Simulation summary

Zr2GeSiS2 in P-4m2 was studied in WC, where its calculated gap between the highest occupied and lowest unoccupied levels equals 0.000 eV.

Si replacing N (Si(N)) (site 1 of 2) in Ga2NP in P3m1 (1 in every 8 substituted) was studied in LDA, where its calculated gap between the highest occupied and lowest unoccupied levels equals 0.000 eV.

Within GFN1-xTB (tight binding), Ge3Si5 in Pm is found to have a calculated gap between the highest occupied and lowest unoccupied levels of 0.130 eV.

Within HSE06, InSb in P3m1 is found to have a calculated gap between the highest occupied and lowest unoccupied levels of 0.148 eV.

Within WC, a neutral native Mo interstitial (Mo(i)) in MoWS4 (molybdenum tungsten sulfide) in P-6m2 (24-atom simulation cell, -1% equibiaxial strain parallel to (0001)) is found to have a calculated gap between the highest occupied and lowest unoccupied levels of 0.000 eV.

Within PBE, PbCdTe2 (lead cadmium telluride) in R-3m is found to have a calculated gap between the highest occupied and lowest unoccupied levels of 0.000 eV.

A neutral Ge monovacancy (V(Ge)) (site 2 of 2) in PbGe3O8 in Immm (supercell size: 24 atoms) was studied in PBEsol, where its calculated gap between the highest occupied and lowest unoccupied levels equals 0.000 eV.

Within PBE+D3, a neutral As monovacancy (V(As)) (site 3 of 4) in InGa5As6 (indium gallium arsenide) in Pmm2 (supercell size: 24 atoms) is found to have a calculated gap between the highest occupied and lowest unoccupied levels of 0.000 eV.

Within revPBE, Sn5Si7 (tin silicide) in P1 is found to have a calculated gap between the highest occupied and lowest unoccupied levels of 0.027 eV.

Within BLYP+D3, S substituting for As (site 2 of 3) in In2PAs in P3m1 (1 in 9) is found to have a calculated gap between the highest occupied and lowest unoccupied levels of 0.000 eV.

Within PW91, Sn2Ge3Si3 in P3m1 is found to have a calculated gap between the highest occupied and lowest unoccupied levels of 0.000 eV.

A neutral N monovacancy (V(N)) in chalcopyrite-type LiPN2 (supercell size: 32 atoms) was studied in HSEsol, where its calculated gap between the highest occupied and lowest unoccupied levels equals 1.362 eV, its total spin moment per cell equals 1 μB and its maximum atom-resolved spin moment equals 0.190 μB.

Within PBE, F replacing O (F(O)) in tetragonal rutile-type SnO2 (12.5% F doping, +3% biaxial strain in the (001) plane) is found to have a calculated gap between the highest occupied and lowest unoccupied levels of 0.000 eV.

Within PBE, N replacing O (N(O)) (3-fold site) in alpha-MnSO4 (with 12.5% nitrogen) is found to have a calculated gap between the highest occupied and lowest unoccupied levels of 0.000 eV.

A neutral In vacancy in InGaN2 in P-4m2 (under -0.5% of biaxial strain in the (001) plane (on the ordered crystal's own axes), 32-atom cell) was studied in PBEsol, where its calculated gap between the highest occupied and lowest unoccupied levels equals 0.000 eV.

Within SCAN, a neutral Te antisite on the Ge site (Te(Ge)) in α-GeTe (supercell size: 32 atoms) (remark: doubtful) is found to have a calculated gap between the highest occupied and lowest unoccupied levels of 0.000 eV.

Within PBEsol, Pt3HfSe4Te4 in P3 is found to have a calculated gap between the highest occupied and lowest unoccupied levels of 0.000 eV.

Sb replacing Si (Sb(Si)) (site 2 of 4) in SnSi4C5 in R3m (1 in every 12 substituted) was studied in PBEsol, where its calculated gap between the highest occupied and lowest unoccupied levels equals 0.000 eV.

A neutral Ni monovacancy (V(Ni)) in NiO (nickel oxide) in R-3m (supercell size: 28 atoms) was studied in vdW-DF-cx, where its calculated gap between the highest occupied and lowest unoccupied levels equals 0.000 eV.

Within PBEsol, a neutral Sb antisite on the As site (Sb(As)) in Ga3InAs2Sb2 in Amm2 (supercell size: 32 atoms) is found to have a calculated gap between the highest occupied and lowest unoccupied levels of 0.000 eV.

CdZnO2 (cadmium zinc oxide) in Cm was studied in PBE, where its calculated gap between the highest occupied and lowest unoccupied levels equals 0.077 eV.

Within HSE06, Ag2KSbS4 in I-42m is found to have a calculated gap between the highest occupied and lowest unoccupied levels of 1.636 eV.

Te substituting for S in AgBiS in Pnma (1 in 8) was studied in PBE, where its calculated gap between the highest occupied and lowest unoccupied levels equals 0.000 eV.

Within AM05, a neutral In monovacancy (V(In)) (next to 2 N and 2 P) in AlIn3NP3 in Amm2 (supercell size: 32 atoms) (remark: doubtful: the moment doesn't fit the electron count, so bands are partly filled on this k-mesh) is found to have a calculated gap between the highest occupied and lowest unoccupied levels of 0.000 eV.